Relaxed structures from a DFT study of an adatom of In on free-standing monolayer 1T-ZrS2

They can include metastable forms and reference structures, such as a clean host or a free molecule. Learned potentials proposed many of the starting structures, and made any amorphous part.

A slab (InS72Zr36, charge +2, net moment 1 μB), relaxed in r2SCAN+rVV10:
109
Lattice="22.0701 0 0 -11.035 19.1132 0 0 0 19" pbc="T T F"
S 1.922 1.11 7.234
S 20.151 1.11 7.229
S 11.037 16.897 7.229
S 5.581 1.11 7.412
S 16.49 1.11 7.406
S 0.002 4.238 7.377
S 3.751 4.278 7.412
S 18.321 4.28 7.407
S -1.858 7.432 7.426
S 1.861 7.431 7.427
S -3.696 10.609 7.446
S 0.001 10.617 7.426
S 3.698 10.608 7.446
S 9.207 13.726 7.406
S 12.866 13.727 7.407
S -5.528 13.789 7.426
S -1.841 13.806 7.426
S 1.842 13.806 7.425
S 5.53 13.788 7.423
S -7.364 16.997 7.377
S -3.669 17.01 7.427
S 0 17.012 7.446
S 3.67 17.01 7.423
S 7.367 16.996 7.373
S 9.207 1.092 7.49
S 12.863 1.092 7.488
S 7.385 4.264 7.516
S 11.035 4.263 7.544
S 14.685 4.265 7.513
S 5.549 7.428 7.49
S 9.209 7.425 7.544
S 12.861 7.426 7.543
S 16.522 7.429 7.488
S 7.377 10.594 7.488
S 11.036 10.586 7.513
S 14.695 10.595 7.488
Zr 0 0 8.333
Zr 3.768 0.036 8.736
Zr 18.301 0.038 8.73
Zr 1.915 3.245 8.736
Zr 20.154 3.246 8.732
Zr 9.183 15.83 8.729
Zr 12.887 15.83 8.732
Zr 0.001 6.392 8.829
Zr -5.5 15.919 8.829
Zr 5.502 15.919 8.823
Zr 11.036 0.001 8.916
Zr 5.56 3.21 8.932
Zr 16.509 3.213 8.927
Zr -3.691 6.406 8.898
Zr 3.692 6.405 8.901
Zr -5.517 9.558 8.915
Zr -1.835 9.566 8.863
Zr 1.837 9.567 8.864
Zr 5.518 9.557 8.915
Zr -7.333 12.714 8.898
Zr -3.668 12.741 8.863
Zr 0.001 12.743 8.865
Zr 3.671 12.742 8.861
Zr 7.335 12.714 8.896
Zr 11.036 12.69 8.927
Zr -1.832 15.922 8.864
Zr 1.835 15.922 8.861
Zr -3.642 19.108 8.902
Zr 3.643 19.11 8.897
Zr 9.208 3.192 8.976
Zr 12.861 3.193 8.975
Zr 7.368 6.378 8.977
Zr 11.035 6.372 9.008
Zr 14.702 6.38 8.975
Zr 9.195 9.542 8.974
Zr 12.876 9.543 8.975
S 0 2.022 10.116
S -9.284 18.103 10.116
S 9.285 18.103 10.113
S 3.625 2.093 10.246
S 18.446 2.093 10.24
S 11.035 14.929 10.24
S -1.824 5.258 10.261
S 1.824 5.259 10.263
S -3.657 8.496 10.336
S 0 8.473 10.294
S 3.659 8.497 10.337
S -5.506 11.699 10.336
S -1.837 11.682 10.305
S 1.839 11.683 10.305
S 5.508 11.7 10.335
S -7.394 14.905 10.261
S -3.698 14.878 10.294
S 0.002 14.865 10.305
S 3.701 14.879 10.292
S 7.395 14.906 10.258
S -1.847 18.034 10.338
S 1.851 18.034 10.336
S -5.569 18.064 10.263
S 5.572 18.065 10.258
S 7.337 2.103 10.372
S 11.037 2.1 10.398
S 14.737 2.103 10.369
S 5.489 5.303 10.372
S 9.185 5.304 10.428
S 12.887 5.303 10.426
S 16.583 5.302 10.369
S 7.337 8.509 10.397
S 11.036 8.509 10.426
S 14.735 8.508 10.397
S 9.189 11.711 10.368
S 12.883 11.711 10.369
In -0.001 -0.001 11.771

A slab (InS72Zr36, charge +2, net moment 1 μB), relaxed in r2SCAN+rVV10:
109
Lattice="22.0701 0 0 -11.035 19.1132 0 0 0 19" pbc="T T F"
S 20.232 1.061 7.229
S 1.886 1.113 7.325
S 16.508 1.113 7.325
S 0.069 4.259 7.324
S 18.325 4.26 7.325
S 7.38 16.923 7.324
S 11.014 16.923 7.325
S 5.536 1.098 7.427
S 9.196 1.097 7.444
S 12.857 1.098 7.426
S 3.738 4.279 7.436
S 14.656 4.279 7.435
S -1.839 7.429 7.369
S 1.881 7.428 7.422
S 16.512 7.428 7.423
S -3.693 10.611 7.384
S 0.014 10.611 7.383
S 3.71 10.6 7.439
S 14.682 10.6 7.441
S 9.197 13.736 7.434
S -5.531 13.796 7.387
S -1.839 13.804 7.377
S 1.853 13.796 7.384
S 5.542 13.771 7.423
S 12.851 13.77 7.425
S -7.358 16.99 7.372
S -3.678 17.005 7.388
S -0.001 17.005 7.387
S 3.682 16.991 7.37
S 7.367 4.268 7.507
S 11.026 4.269 7.506
S 5.543 7.428 7.504
S 9.196 7.432 7.54
S 12.85 7.429 7.505
S 7.373 10.598 7.503
S 11.02 10.599 7.505
Zr -1.838 3.251 8.564
Zr -10.976 19.078 8.564
Zr 7.3 19.079 8.564
Zr 1.946 3.245 8.784
Zr 16.448 3.244 8.785
Zr -3.686 6.405 8.812
Zr 0.007 6.405 8.81
Zr -5.517 9.568 8.844
Zr -1.839 9.568 8.803
Zr 1.838 9.568 8.842
Zr -7.345 12.736 8.846
Zr -3.673 12.743 8.816
Zr -0.004 12.743 8.815
Zr 3.667 12.736 8.843
Zr 9.195 15.806 8.784
Zr -9.168 15.903 8.814
Zr -5.504 15.919 8.809
Zr -1.839 15.922 8.819
Zr 1.826 15.919 8.806
Zr 5.489 15.904 8.813
Zr -7.321 19.1 8.814
Zr -3.667 19.105 8.848
Zr -0.011 19.106 8.848
Zr 3.643 19.1 8.814
Zr 5.56 3.184 8.936
Zr 9.196 3.19 8.937
Zr 12.833 3.185 8.933
Zr 3.699 6.408 8.931
Zr 14.694 6.407 8.931
Zr 5.521 9.555 8.932
Zr 12.871 9.555 8.934
Zr 7.335 12.706 8.931
Zr 11.057 12.706 8.933
Zr 7.365 6.376 8.982
Zr 11.028 6.376 8.983
Zr 9.196 9.548 8.982
S -0.057 2.089 10.164
S 18.451 2.089 10.164
S -1.838 5.233 10.175
S -9.262 18.089 10.178
S 5.584 18.088 10.176
S 9.197 18.117 10.164
S 3.637 2.109 10.281
S 14.756 2.108 10.28
S 1.806 5.281 10.278
S 16.587 5.281 10.279
S -3.66 8.481 10.264
S -0.016 8.481 10.263
S 3.646 8.509 10.346
S 14.746 8.508 10.347
S -5.502 11.687 10.279
S -1.838 11.675 10.253
S 1.825 11.688 10.277
S 5.489 11.7 10.346
S 12.903 11.7 10.348
S -7.359 14.886 10.267
S -3.681 14.866 10.256
S 0.005 14.866 10.255
S 3.682 14.885 10.265
S 7.365 14.907 10.279
S 11.027 14.908 10.28
S -5.537 18.042 10.268
S -1.838 18.033 10.282
S 1.86 18.042 10.266
S 7.354 2.088 10.351
S 11.04 2.088 10.35
S 5.496 5.298 10.38
S 9.196 5.291 10.408
S 12.896 5.297 10.38
S 7.34 8.504 10.406
S 11.052 8.504 10.406
S 9.196 11.704 10.379
In 20.235 1.06 11.771

A slab (InS72Zr36, net moment 1 μB), relaxed in r2SCAN+rVV10:
109
Lattice="22.0701 0 0 -11.035 19.1132 0 0 0 19" pbc="T T F"
S 20.23 1.071 7.047
S 1.867 1.084 7.085
S 16.528 1.085 7.089
S 0.028 4.266 7.097
S 18.366 4.263 7.098
S -1.838 7.437 7.134
S -5.518 13.802 7.15
S 1.842 13.803 7.149
S 9.199 13.781 7.144
S -7.349 16.989 7.134
S 3.675 16.991 7.136
S 7.358 16.959 7.095
S 11.038 16.958 7.092
S 5.531 1.077 7.157
S 9.199 1.074 7.165
S 12.866 1.078 7.16
S 3.703 4.263 7.155
S 7.363 4.257 7.186
S 11.035 4.256 7.186
S 14.694 4.261 7.158
S 1.857 7.437 7.159
S 5.528 7.433 7.181
S 9.199 7.433 7.199
S 12.87 7.433 7.182
S 16.539 7.437 7.16
S -3.681 10.619 7.156
S 0.006 10.619 7.155
S 3.688 10.613 7.168
S 7.365 10.611 7.183
S 11.033 10.611 7.185
S 14.708 10.613 7.169
S -1.838 13.806 7.156
S 5.524 13.79 7.156
S 12.872 13.789 7.156
S -3.674 16.996 7.153
S -0.001 16.996 7.155
Zr -1.836 3.216 8.449
Zr -11.009 19.099 8.434
Zr 7.334 19.1 8.44
Zr 1.882 3.208 8.546
Zr 16.516 3.208 8.55
Zr 9.197 15.879 8.542
Zr 7.363 -0.001 8.6
Zr 11.034 0 8.602
Zr 5.536 3.184 8.62
Zr 9.199 3.187 8.626
Zr 12.862 3.184 8.623
Zr -3.68 6.383 8.574
Zr 0.006 6.385 8.575
Zr 3.688 6.384 8.623
Zr 7.363 6.372 8.64
Zr 11.034 6.371 8.641
Zr 14.708 6.383 8.623
Zr -5.516 9.561 8.601
Zr -1.838 9.56 8.587
Zr 1.84 9.562 8.599
Zr 5.522 9.555 8.623
Zr 9.2 9.553 8.638
Zr 12.876 9.555 8.625
Zr -7.349 12.741 8.599
Zr -3.675 12.745 8.596
Zr 0 12.745 8.595
Zr 3.675 12.741 8.597
Zr 7.35 12.728 8.617
Zr 11.048 12.729 8.619
Zr -9.183 15.92 8.57
Zr -5.511 15.927 8.586
Zr -1.838 15.929 8.596
Zr 1.836 15.928 8.587
Zr 5.508 15.92 8.57
Zr -7.342 19.11 8.57
Zr 3.669 19.111 8.574
S -0.027 2.102 9.966
S 3.657 2.118 10.022
S 14.738 2.118 10.027
S 18.424 2.102 9.968
S -1.836 5.266 9.982
S 1.827 5.288 10.029
S 16.571 5.289 10.032
S -3.671 8.483 10.032
S -0.002 8.483 10.031
S -5.513 11.682 10.041
S -1.837 11.677 10.039
S 1.839 11.682 10.04
S -7.364 14.878 10.029
S -3.68 14.868 10.035
S 0.005 14.868 10.036
S 3.69 14.876 10.028
S 7.369 14.888 10.019
S 11.029 14.889 10.019
S -1.838 18.047 10.042
S -9.233 18.072 9.974
S -5.531 18.053 10.034
S 1.856 18.052 10.036
S 5.559 18.069 9.978
S 9.2 18.086 9.968
S 7.354 2.113 10.061
S 11.041 2.113 10.062
S 5.512 5.303 10.065
S 9.198 5.303 10.083
S 12.885 5.304 10.067
S 3.671 8.497 10.058
S 7.354 8.499 10.076
S 11.042 8.499 10.078
S 14.726 8.497 10.06
S 5.516 11.689 10.061
S 9.198 11.691 10.062
S 12.881 11.689 10.063
In 20.235 1.053 11.953

A slab (InS72Zr36, net moment 1 μB), relaxed in r2SCAN+rVV10:
109
Lattice="22.0701 0 0 -11.035 19.1132 0 0 0 19" pbc="T T F"
S 1.893 1.091 7.021
S 20.179 1.09 7.022
S 11.035 16.926 7.02
S 5.55 1.081 7.132
S 0.002 4.251 7.123
S 3.712 4.259 7.146
S -5.518 13.79 7.149
S 9.202 13.768 7.141
S 12.873 13.765 7.131
S -7.346 16.984 7.104
S -3.666 16.996 7.149
S 7.352 16.983 7.123
S 9.207 1.076 7.188
S 12.871 1.076 7.195
S 16.52 1.085 7.153
S 7.372 4.253 7.203
S 11.037 4.254 7.224
S 14.701 4.254 7.212
S 18.355 4.261 7.151
S -1.848 7.433 7.162
S 1.851 7.433 7.158
S 5.534 7.43 7.191
S 9.204 7.426 7.218
S 12.868 7.427 7.224
S 16.537 7.43 7.194
S -3.686 10.609 7.175
S 0.003 10.616 7.168
S 3.689 10.613 7.179
S 7.367 10.604 7.191
S 11.038 10.598 7.204
S 14.705 10.599 7.192
S -1.837 13.801 7.161
S 1.843 13.802 7.17
S 5.522 13.793 7.159
S 0.005 16.998 7.176
S 3.671 16.996 7.167
Zr 11.031 19.111 8.266
Zr 3.71 0.01 8.513
Zr 18.352 0.009 8.521
Zr 1.864 3.203 8.526
Zr 20.201 3.21 8.522
Zr 9.192 15.89 8.527
Zr 12.883 15.896 8.511
Zr 7.366 0 8.604
Zr 11.032 0.001 8.63
Zr 5.529 3.192 8.621
Zr 16.537 3.196 8.639
Zr -3.682 6.386 8.617
Zr 0.005 6.379 8.585
Zr 3.685 6.378 8.619
Zr -1.837 9.56 8.605
Zr 1.843 9.557 8.609
Zr 5.521 9.554 8.632
Zr 16.549 9.558 8.632
Zr -7.354 12.734 8.603
Zr -3.678 12.741 8.6
Zr 0.001 12.741 8.609
Zr 3.679 12.738 8.613
Zr 7.354 12.73 8.616
Zr 11.035 12.728 8.619
Zr -5.513 15.925 8.563
Zr -1.839 15.926 8.6
Zr 1.836 15.923 8.611
Zr 5.511 15.919 8.584
Zr 3.663 19.109 8.622
Zr 9.197 3.189 8.654
Zr 12.868 3.189 8.661
Zr 7.357 6.373 8.655
Zr 11.03 6.372 8.678
Zr 14.706 6.375 8.659
Zr 9.194 9.553 8.655
Zr 12.87 9.554 8.658
S -0.002 2.047 9.927
S -9.259 18.087 9.921
S 9.259 18.089 9.927
S 3.64 2.099 10
S 18.428 2.102 10.006
S -1.83 5.273 10.02
S 1.826 5.275 10.019
S -0.002 8.481 10.041
S -1.842 11.68 10.048
S -7.38 14.895 10.004
S -3.694 14.874 10.029
S -0.004 14.866 10.049
S 3.69 14.874 10.045
S 7.38 14.893 10.018
S 11.038 14.91 9.998
S -5.553 18.057 10.005
S 5.553 18.06 10.023
S 7.339 2.111 10.07
S 11.031 2.113 10.09
S 14.725 2.113 10.08
S 5.498 5.299 10.079
S 9.185 5.304 10.107
S 12.878 5.307 10.112
S 16.568 5.304 10.079
S -3.669 8.492 10.061
S 3.668 8.492 10.063
S 7.345 8.501 10.091
S 11.032 8.505 10.108
S 14.721 8.502 10.092
S -5.519 11.694 10.058
S 1.838 11.68 10.055
S 5.517 11.691 10.065
S 9.195 11.7 10.077
S 12.875 11.703 10.071
S -1.851 18.045 10.057
S 1.844 18.045 10.065
In 11.036 19.108 11.98

A slab (InS72Zr36, net moment 1 μB), relaxed in r2SCAN+rVV10:
109
Lattice="22.0701 0 0 -11.035 19.1132 0 0 0 19" pbc="T T F"
S 20.225 1.062 7.047
S 1.869 1.081 7.095
S 16.526 1.078 7.092
S 0.029 4.267 7.099
S 18.363 4.262 7.087
S -1.839 7.439 7.138
S -7.353 16.988 7.141
S 3.673 16.987 7.135
S 7.355 16.958 7.098
S 11.032 16.957 7.089
S 5.529 1.077 7.164
S 9.196 1.075 7.174
S 12.861 1.076 7.162
S 3.702 4.263 7.155
S 7.361 4.258 7.198
S 11.03 4.257 7.19
S 14.687 4.263 7.159
S 1.858 7.438 7.165
S 5.528 7.433 7.196
S 9.195 7.433 7.212
S 12.863 7.433 7.193
S 16.534 7.437 7.162
S -3.684 10.619 7.16
S 0.005 10.619 7.157
S 3.688 10.613 7.179
S 7.362 10.61 7.193
S 11.028 10.61 7.196
S 14.702 10.613 7.171
S -5.52 13.8 7.158
S -1.84 13.805 7.162
S 1.842 13.8 7.159
S 5.522 13.786 7.164
S 9.195 13.775 7.158
S 12.867 13.787 7.163
S -3.676 16.995 7.156
S -0.003 16.995 7.161
Zr -1.838 3.214 8.441
Zr -11.01 19.099 8.437
Zr 7.333 19.099 8.447
Zr 1.882 3.21 8.547
Zr 16.515 3.208 8.543
Zr 9.197 15.881 8.546
Zr 7.36 -0.002 8.606
Zr 11.031 -0.001 8.605
Zr 5.535 3.185 8.63
Zr 9.198 3.188 8.634
Zr 12.861 3.185 8.627
Zr -3.681 6.383 8.574
Zr 0.003 6.386 8.575
Zr 3.687 6.385 8.632
Zr 14.709 6.384 8.627
Zr -5.518 9.561 8.605
Zr -1.841 9.561 8.591
Zr 1.839 9.562 8.606
Zr 5.521 9.556 8.636
Zr 12.875 9.555 8.633
Zr -7.352 12.74 8.605
Zr -3.678 12.743 8.602
Zr -0.002 12.744 8.602
Zr 3.674 12.741 8.606
Zr 7.35 12.73 8.63
Zr 11.046 12.729 8.629
Zr -9.185 15.919 8.576
Zr -5.513 15.925 8.591
Zr -1.84 15.927 8.602
Zr 1.835 15.927 8.591
Zr 5.508 15.919 8.574
Zr -7.344 19.109 8.577
Zr 3.666 19.111 8.574
Zr 7.362 6.373 8.653
Zr 11.035 6.373 8.652
Zr 9.199 9.554 8.653
S -0.031 2.105 9.968
S 3.653 2.118 10.026
S 14.744 2.119 10.03
S 18.423 2.107 9.963
S -1.837 5.264 9.979
S 1.822 5.288 10.029
S 16.572 5.288 10.026
S -3.671 8.48 10.038
S -0.005 8.481 10.034
S -5.513 11.682 10.046
S -1.838 11.676 10.042
S 1.838 11.682 10.047
S -7.365 14.879 10.039
S -3.681 14.868 10.04
S 0.005 14.869 10.044
S 3.689 14.878 10.033
S 7.368 14.894 10.031
S 11.028 14.892 10.025
S -1.837 18.048 10.047
S -9.234 18.075 9.979
S -5.532 18.053 10.037
S 1.856 18.054 10.035
S 5.558 18.073 9.98
S 9.199 18.088 9.966
S 7.353 2.114 10.072
S 11.042 2.112 10.065
S 5.509 5.303 10.075
S 9.198 5.302 10.091
S 12.888 5.303 10.073
S 3.669 8.496 10.072
S 7.353 8.498 10.089
S 11.043 8.498 10.093
S 14.728 8.496 10.065
S 5.512 11.69 10.069
S 9.198 11.693 10.075
S 12.883 11.69 10.069
In 20.24 1.061 11.953

A slab (InS72Zr36, charge +1), relaxed in r2SCAN+rVV10:
109
Lattice="22.0701 0 0 -11.035 19.1132 0 0 0 19" pbc="T T F"
S 20.231 1.062 7.013
S 1.87 1.083 7.071
S 5.531 1.079 7.139
S 12.862 1.079 7.14
S 16.524 1.083 7.071
S 0.035 4.262 7.07
S 3.704 4.262 7.142
S 14.687 4.264 7.141
S 18.36 4.263 7.07
S -1.838 7.437 7.111
S 1.861 7.435 7.137
S 16.532 7.437 7.139
S -3.685 10.618 7.131
S 0.007 10.617 7.128
S -5.523 13.799 7.133
S -1.84 13.805 7.13
S 1.845 13.8 7.129
S 5.527 13.785 7.138
S 9.198 13.774 7.142
S 12.867 13.784 7.141
S -7.352 16.987 7.113
S -3.676 16.996 7.132
S -0.002 16.997 7.132
S 3.676 16.988 7.112
S 7.362 16.954 7.07
S 11.033 16.954 7.071
S 9.197 1.078 7.155
S 7.363 4.259 7.18
S 11.03 4.259 7.18
S 5.531 7.432 7.179
S 9.197 7.433 7.197
S 12.862 7.434 7.181
S 3.694 10.611 7.152
S 7.365 10.608 7.179
S 11.029 10.609 7.182
S 14.7 10.611 7.156
Zr -1.836 3.215 8.406
Zr -11.01 19.099 8.405
Zr 7.333 19.097 8.405
Zr 1.88 3.21 8.526
Zr 16.516 3.207 8.523
Zr -3.68 6.386 8.544
Zr 0.006 6.388 8.545
Zr -9.183 15.918 8.547
Zr 5.505 15.917 8.546
Zr 9.196 15.88 8.524
Zr -7.342 19.11 8.547
Zr 3.663 19.109 8.547
Zr 5.536 3.186 8.609
Zr 9.198 3.188 8.617
Zr 12.86 3.186 8.609
Zr 3.689 6.387 8.608
Zr 7.362 6.374 8.637
Zr 11.034 6.373 8.637
Zr 14.708 6.384 8.609
Zr -5.516 9.562 8.58
Zr -1.839 9.564 8.557
Zr 1.84 9.564 8.575
Zr 5.521 9.557 8.615
Zr 9.198 9.553 8.638
Zr 12.875 9.555 8.618
Zr -7.351 12.739 8.581
Zr -3.676 12.744 8.569
Zr -0.002 12.744 8.567
Zr 3.674 12.74 8.576
Zr 7.349 12.728 8.608
Zr 11.045 12.728 8.612
Zr -5.512 15.925 8.562
Zr -1.84 15.926 8.57
Zr 1.833 15.925 8.559
Zr -3.673 19.111 8.579
Zr -0.005 19.111 8.581
S -0.037 2.104 9.933
S 18.426 2.105 9.93
S -1.839 5.262 9.946
S -9.237 18.076 9.947
S 5.561 18.075 9.947
S 9.196 18.092 9.931
S 3.651 2.116 10.001
S 7.352 2.111 10.044
S 11.041 2.111 10.044
S 14.744 2.117 9.999
S 1.818 5.289 10
S 16.575 5.289 9.999
S -3.668 8.481 10.002
S -0.007 8.482 10.001
S 3.664 8.497 10.042
S 14.729 8.497 10.045
S -5.511 11.683 10.019
S -1.837 11.676 10.005
S 1.836 11.683 10.014
S 5.509 11.692 10.042
S 12.883 11.692 10.046
S -7.364 14.881 10.005
S -3.681 14.868 10.008
S 0.005 14.867 10.006
S 3.687 14.879 10.002
S 7.366 14.895 9.999
S 11.028 14.896 10.001
S -1.839 18.046 10.018
S -5.533 18.052 10.004
S 1.856 18.051 10.004
S 5.505 5.302 10.055
S 9.196 5.301 10.071
S 12.888 5.302 10.055
S 7.349 8.499 10.071
S 11.042 8.499 10.072
S 9.196 11.695 10.056
In 20.211 1.059 11.987

A slab (InS72Zr36, charge +1), relaxed in r2SCAN+rVV10:
109
Lattice="22.0701 0 0 -11.035 19.1132 0 0 0 19" pbc="T T F"
S 1.892 1.092 6.993
S 20.178 1.092 6.995
S 11.034 16.929 6.995
S 5.553 1.087 7.119
S 16.518 1.087 7.122
S 0 4.253 7.084
S 3.717 4.265 7.119
S 18.353 4.263 7.122
S -1.852 7.433 7.128
S 1.852 7.434 7.128
S -3.69 10.612 7.143
S 0.001 10.617 7.131
S 3.691 10.613 7.146
S -5.524 13.793 7.128
S -1.84 13.806 7.132
S 1.841 13.806 7.134
S 5.522 13.791 7.131
S 9.2 13.762 7.121
S 12.869 13.764 7.122
S -7.352 16.986 7.085
S -3.67 17 7.13
S 0.001 17.003 7.148
S 3.67 17 7.132
S 7.351 16.987 7.085
S 9.205 1.079 7.172
S 12.866 1.079 7.173
S 7.375 4.257 7.185
S 11.036 4.257 7.206
S 14.697 4.256 7.187
S 5.537 7.432 7.171
S 9.205 7.429 7.205
S 12.867 7.429 7.205
S 16.534 7.43 7.17
S 7.368 10.603 7.172
S 11.035 10.6 7.186
S 14.702 10.604 7.17
Zr 0 -0.001 8.232
Zr 3.713 0.012 8.484
Zr 18.356 0.009 8.486
Zr 1.866 3.212 8.483
Zr 20.205 3.21 8.487
Zr 0 6.383 8.542
Zr -5.508 15.923 8.543
Zr 5.507 15.922 8.545
Zr 9.187 15.89 8.485
Zr 12.883 15.891 8.487
Zr 7.371 -0.001 8.587
Zr 11.035 0 8.608
Zr 14.698 -0.002 8.59
Zr 5.535 3.196 8.601
Zr 9.202 3.188 8.638
Zr 12.87 3.189 8.639
Zr 16.537 3.194 8.605
Zr -3.684 6.383 8.588
Zr 3.685 6.385 8.586
Zr 7.363 6.374 8.637
Zr 14.709 6.373 8.637
Zr -5.518 9.556 8.603
Zr -1.839 9.561 8.569
Zr 1.838 9.561 8.571
Zr 5.518 9.557 8.606
Zr 9.196 9.551 8.638
Zr 12.874 9.551 8.637
Zr -7.348 12.73 8.587
Zr -3.674 12.741 8.569
Zr -0.001 12.742 8.57
Zr 3.674 12.741 8.574
Zr 7.348 12.731 8.589
Zr 11.035 12.723 8.605
Zr -1.836 15.925 8.573
Zr 1.835 15.924 8.575
Zr 11.036 6.371 8.659
S 0.001 2.05 9.885
S -9.26 18.09 9.886
S 9.26 18.089 9.886
S 3.639 2.1 9.966
S 7.339 2.111 10.048
S 18.432 2.1 9.97
S -1.825 5.274 9.98
S 1.825 5.274 9.978
S 5.497 5.301 10.047
S 16.574 5.301 10.049
S -3.665 8.493 10.028
S 0 8.48 10.002
S 3.665 8.492 10.029
S -5.513 11.693 10.028
S -1.839 11.68 10.01
S 1.837 11.68 10.013
S 5.513 11.693 10.032
S 9.193 11.702 10.049
S 12.878 11.703 10.048
S -7.381 14.895 9.98
S -3.692 14.872 10.003
S -0.001 14.864 10.014
S 3.692 14.874 10.006
S 7.38 14.896 9.981
S 11.034 14.913 9.969
S -1.849 18.041 10.031
S 1.848 18.042 10.033
S -5.555 18.058 9.979
S 5.556 18.056 9.981
S 11.035 2.111 10.07
S 14.731 2.11 10.05
S 9.188 5.305 10.086
S 12.883 5.306 10.087
S 7.345 8.502 10.068
S 11.036 8.505 10.086
S 14.726 8.502 10.067
In 11.033 19.109 12.007

A slab (InS72Zr36, charge +2, net moment 1 μB), relaxed in HSE06:
109
Lattice="22.0655 0 0 -11.0328 19.1093 0 0 0 19" pbc="T T F"
S 20.229 1.06 7.234
S 1.887 1.114 7.336
S 16.504 1.113 7.333
S 0.072 4.263 7.337
S 18.32 4.263 7.334
S 7.379 16.914 7.341
S 11.011 16.914 7.341
S 5.537 1.097 7.437
S 12.853 1.097 7.435
S 3.738 4.283 7.449
S 14.653 4.283 7.445
S -1.836 7.436 7.394
S 1.883 7.434 7.449
S 16.509 7.433 7.445
S -3.689 10.611 7.422
S 0.015 10.611 7.424
S -5.526 13.789 7.42
S -1.837 13.797 7.416
S 1.852 13.788 7.422
S -7.353 16.981 7.391
S -3.674 16.995 7.412
S 0 16.995 7.412
S 3.678 16.98 7.39
S 9.195 1.093 7.454
S 7.365 4.272 7.517
S 11.024 4.272 7.515
S 5.542 7.431 7.526
S 12.848 7.431 7.523
S 3.708 10.6 7.474
S 7.371 10.597 7.532
S 11.019 10.597 7.531
S 14.683 10.6 7.471
S 9.195 13.729 7.46
S 5.54 13.762 7.453
S 12.851 13.762 7.451
S 9.195 7.435 7.56
Zr -1.837 3.252 8.563
Zr -10.973 19.074 8.566
Zr 7.298 19.075 8.565
Zr 1.952 3.249 8.791
Zr 16.44 3.248 8.787
Zr -3.683 6.405 8.82
Zr 0.008 6.405 8.822
Zr -1.837 9.569 8.835
Zr -3.672 12.741 8.849
Zr 9.195 15.795 8.798
Zr -9.165 15.9 8.824
Zr -5.502 15.916 8.828
Zr -1.837 15.919 8.842
Zr 1.827 15.916 8.829
Zr 5.49 15.9 8.825
Zr -7.319 19.097 8.816
Zr 3.645 19.097 8.814
Zr 5.563 3.183 8.937
Zr 9.196 3.188 8.934
Zr 12.829 3.183 8.933
Zr 3.7 6.409 8.946
Zr 14.691 6.408 8.941
Zr -5.514 9.567 8.869
Zr 1.839 9.567 8.873
Zr 12.87 9.552 8.95
Zr -7.342 12.733 8.871
Zr -0.003 12.741 8.851
Zr 3.667 12.733 8.874
Zr -3.665 19.101 8.855
Zr -0.01 19.101 8.855
Zr 7.365 6.374 8.994
Zr 11.026 6.374 8.991
Zr 9.196 9.544 9.002
Zr 5.522 9.552 8.953
Zr 7.333 12.701 8.954
Zr 11.058 12.701 8.953
S -0.061 2.087 10.158
S 18.45 2.087 10.156
S -1.838 5.227 10.174
S -9.259 18.088 10.174
S 5.584 18.09 10.174
S 9.195 18.12 10.161
S 3.639 2.108 10.277
S 7.354 2.09 10.346
S 11.038 2.091 10.345
S 14.752 2.109 10.274
S 1.808 5.277 10.282
S 16.583 5.276 10.278
S -3.661 8.472 10.278
S -0.015 8.472 10.28
S -5.503 11.684 10.3
S -1.838 11.671 10.28
S 1.828 11.684 10.303
S -7.36 14.887 10.278
S -3.681 14.868 10.274
S 0.006 14.869 10.275
S 3.686 14.888 10.279
S 7.365 14.908 10.288
S 11.026 14.907 10.288
S -5.537 18.045 10.269
S -1.837 18.037 10.287
S 1.863 18.046 10.269
S 5.498 5.292 10.381
S 9.197 5.284 10.406
S 12.894 5.292 10.378
S 3.65 8.502 10.362
S 7.341 8.498 10.416
S 11.052 8.498 10.414
S 14.741 8.502 10.358
S 5.492 11.696 10.366
S 9.196 11.7 10.393
S 12.9 11.696 10.363
In 20.227 1.064 11.766
